First-principles data

r2SCAN+rVV10 run on t-HfO2 (101) slab in vacuum (P42/nmc, 6 cation layers), indexed on a 3.6 × 3.6 × 5.2 Å cell, bare, doped with 1 Nb for Hf and 1 N for O per 45 Å² cell, dopants in the second cation layer (remark: not checked against measurements; the doped film is only metastable) finished: mean effective coordination number of Nb = 4.4, mean bond length of Nb = 1.951 Å, mean Bader charge of Nb = 2.73 e, mean number of cations bound to N = 4, mean bond length of N = 2.150 Å, mean Bader charge of N = -1.54 e